First-principles data

RhCuCa2O6 (space group P2_1/c)
functional: r²SCAN
average Bader volume of Ca: 11.0 Å3
average Bader volume of Cu: 7.8 Å3
average Bader volume of Rh: 9.9 Å3
average Bader volume of O: 11.9 Å3

PuAc2Rb3O6 (space group C2/m)
functional: HSE06
calculated electronic band gap: 2.18 eV

GaNb6C4 (space group Cmcm)
functional: r²SCAN
incompressibility: 239 GPa

GaCuIrBa (space group R3m)
functional: r²SCAN
elastic modulus c11: 145 GPa
elastic modulus c12: 82.7 GPa
elastic modulus c13: 29.3 GPa
elastic modulus c33: 104 GPa
elastic modulus c44: 11.4 GPa
elastic modulus c14: 0.5 GPa

ScCoNiIn (space group F-43m)
functional: r²SCAN
number of 5s electrons per indium atom in filled states: 1.2
occupied In 5s band center relative to the Fermi level: -6.57 eV
number of 5p electrons per indium atom in filled states: 2.8
occupied In 5p band center relative to the Fermi level: -2.97 eV

NiCo2Ta (space group I-4m2)
functional: r²SCAN
site-projected magnetic moment of Ta: -0.24 μ_B
site-projected magnetic moment of Ni: 0.06 μ_B

GaAuY2 (space group Amm2)
functional: r²SCAN
elastic modulus c11: 129 GPa
elastic modulus c12: 69.7 GPa
elastic modulus c13: 56.2 GPa
elastic modulus c22: 108 GPa
elastic modulus c23: 48.9 GPa
elastic modulus c33: 142 GPa

SnZn2PdSr (space group Imm2)
functional: r²SCAN
electric field gradient V_zz at Sr: 1.29 ×10²¹ V/m²
η of the EFG at Sr: 0.47
absolute value of eQV_zz/h at the strontium nucleus: 9.53 MHz
highest NQR transition frequency for Sr: 1.56 MHz
electric field gradient V_zz at Pd: 6.77 ×10²¹ V/m²
η of the EFG at Pd: 0.47